Calculated properties

We ran HSE06 on a (1 1 0) slab of tetragonal MoNi2Cu intermetallic [P4/mmm, #123] (t_film = 7.3 Å) and found that its work function is 4.4 eV.

When As substituting for Te (site 1 of 4) in a sheet of Sb2STe2 (1 in 8) is calculated with HLE16 (remark: doubtful), the work function is 6.9 eV.

We ran MS0 on a (11-20) slab of hexagonal LaNiGa intermetallic [P63/mmc, #194] (t_film = 8.5 Å) and found that its work function is 3.5 eV.

When the (001) surface of AuSn4Sb [C2/c] (11.8 Å film) is calculated with HSE06, the work function is 4.2 eV.

We ran HSE06 on a (10-10) slab of rhombohedral LaPdAg2In4 intermetallic [R-3m, #166] (t_film = 4.0 Å) and found that its work function is 3.8 eV.

We ran SCAN+rVV10 on a (1 0 0) slab of tetragonal scandium titanium arsenide (Sc4TiAs5) [I4/m, #87] (t_film = 8.4 Å) and found that its work function is 4.0 eV.

We ran HSE06 on a slab cut parallel to the (001) plane of Ti3SiC (~12 Å thick, indexed on the ordered crystal's axes, outermost Ti replaced by Ta) and found that its work function is 4.2 eV.

We ran rev-vdW-DF2 on the (110) surface of Sc2PdAg [Fm-3m] (9.4 Å film) and found that its work function is 3.7 eV.

When a (1 0 0) slab of tetragonal barium copper silicide (BaCuSi) [P4/nmm, #129] (t_film = 10.4 Å) is calculated with r2SCAN, the work function is 2.7 eV.

When a neutral Se vacancy (next to 3 Hf) in a sheet of Hf2TaSe6 (27-atom cell) is calculated with HSE06 (remark: doubtful), the work function is 5.0 eV.

We ran r2SCAN+rVV10 on a (1 1 0) slab of orthorhombic Ba3Au intermetallic [Cmcm, #63] (t_film = 4.2 Å) and found that its work function is 2.4 eV.

When a (10-10) slab of rhombohedral ZrPd4Al3 intermetallic [R-3m, #166] (t_film = 6.3 Å) is calculated with HSE06, the work function is 3.9 eV.

When a slab cut parallel to the (101) plane of Rh5Al intermetallic (~11 Å thick ({331} of the parent cubic lattice), outermost Rh replaced by Cu) is calculated with HSEsol, the work function is 4.6 eV.

We ran HISS on a (1 0 1) slab of tetragonal hafnium tantalum silicide (HfTa4Si3) [I4/mcm, #140] (t_film = 4.5 Å) and found that its work function is 4.1 eV.

When a (1 0 0) slab of tetragonal TaNb2Mo5 intermetallic [I4/mmm, #139] (t_film = 9.0 Å) is calculated with PBEsol, the work function is 4.6 eV.

When the (100) surface of MgPt2In [I4/mmm] (4.2 Å film) is calculated with HISS, the work function is 4.0 eV.